DFT results

According to rev-vdW-DF2//r2SCAN+rVV10, the reaction Ru(EtCp)* + H2 → RuH* + EtCpH on methylated amorphous SiO2 (a model of SiOCH), with 2.8 Si-CH3 and 1.4 OH per nm², carrying the product of O-H* + Ru(EtCp)(NC4H4) → O-Ru(EtCp)* + pyrrole (1.45 nm² surface unit cell) (remark: not checked against measurements; one patch of a glass that a learned potential made; the reference surface relaxed to a lower form; the slab may have a lower form) has a reaction energy (from the separated reactants to the separated products) of 3.45 eV and a reaction energy (from the separated reactants to the separated products, with the surface annealed) of 3.34 eV.
At the r2SCAN+rVV10 level, the reaction O-H* + Si2H6 → O-SiH3* + SiH4 on OH-terminated amorphous HfO$_{2}$ (6.7 OH nm⁻²) (1.19 nm² surface unit cell) (remark: not checked against measurements; one patch of a glass that a learned potential made) shows a reaction energy (from the separated reactants to the adsorbed products) of -1.50 eV, a reaction energy (from the separated reactants to the separated products) of -1.08 eV and a desorption energy of the gaseous product of 0.42 eV.
According to rev-vdW-DF2//r2SCAN+rVV10, the reaction MoO2Cl2 → MoO2Cl* + Cl* at a full inhibitor layer of aniline (bound by aniline → C6H6N* + ½ H2; 3.7 per nm²) on pristine Cu(110) (1.08 nm² surface unit cell) (remark: not checked against measurements; includes a rearrangement of the surface; the inhibitors move aside, over an unknown barrier) has a reaction energy (from the separated reactants to the adsorbed products) of -1.61 eV.
According to r2SCAN+rVV10, the reaction [C6H17N2Si]* + HfCp2Me2 → Me* + [C6H17N2Si]Hf(C5H5)2Me* (HfCp2Me2 = bis(cyclopentadienyl)dimethylhafnium) at a full inhibitor layer of bis(dimethylamino)dimethylsilane (bound by SiMe2(NMe2)2 → SiC6H17N2* + ½ H2; 1.9 per nm²), less one molecule per cell, on pristine Ru(0001) (1.57 nm² surface unit cell) (remark: not checked against measurements) has a reaction energy (from the separated reactants to the adsorbed products) of 0.25 eV.
According to rev-vdW-DF2//r2SCAN+rVV10, the reaction Hf(NMe2)4 → C8H23HfN4* + H* (by C-H scission; Hf(NMe2)4 = tetrakis(dimethylamido)hafnium) at a full inhibitor layer of pinacolborane (bound by HBpin → BC6H12O2* + ½ H2; 2.7 per nm²) on bare W(110) (1.48 nm² cell) (remark: not checked against measurements; a product has no bond to the surface, and might desorb) has a reaction energy (from the separated reactants to the adsorbed products) of 0.27 eV.
At the r2SCAN+rVV10 level, the reaction [C4H9S]* + TiBr4 → Br* + [C4H9S]TiBr3 at a full inhibitor layer of butanethiol (bound by BuSH → C4H9S* + ½ H2; 5.6 per nm²) on bare TiN(100) (1.78 nm² cell) (remark: not checked against measurements; other bonds change too; the reference layer relaxed to a lower form) shows a reaction energy (from the separated reactants to the separated products) of 1.57 eV.